Simulation summary

HSE06 run on CdHg3Se4 (P-43m, #215) (remark: doubtful: it includes the strain energy of another functional's geometry) finished: E_mix (ref. HgSe and CdSe, both F-43m) = 9.538 meV/atom